{"formula": "Al4As3Sb", "sg": "R3m", "xc": "GGA-PBEsol", "lowest q = 0 optical phonon frequency ν_opt (minus sign if imaginary) [cm^-1]": 46.29}
{"formula": "ZnScAlSe3Te", "sg": "P1", "case": "lattice parameters set to ZnGaAlSe3Te values", "xc": "GGA-PBEsol", "lowest q = 0 optical phonon frequency ν_opt (minus sign if imaginary) [cm^-1]": 55.50, "mean high-frequency relative permittivity": 8.063, "long-wavelength refractive index n∞ averaged over polarisation directions": 2.840}
{"formula": "magnesium metatitanate", "sg": "Cmcm", "case": "lattice parameters set to MgGeO3 values", "xc": "r²SCAN", "lowest q = 0 optical phonon frequency ν_opt (minus sign if imaginary) [cm^-1]": -26.19, "mean high-frequency relative permittivity": 5.181, "long-wavelength refractive index n∞ averaged over polarisation directions": 2.276, "experimental value": "unstrained MgTiO3 (geikielite (hexagonal), R-3): refractive index 2.19 (mean index)"}
{"formula": "Ba4SbICl4", "sg": "Cm", "case": "[010] axis strained uniaxially by +1%", "xc": "GGA-PBEsol", "lowest q = 0 optical phonon frequency ν_opt (minus sign if imaginary) [cm^-1]": 38.20, "mean high-frequency relative permittivity": 4.349, "long-wavelength refractive index n∞ averaged over polarisation directions": 2.085}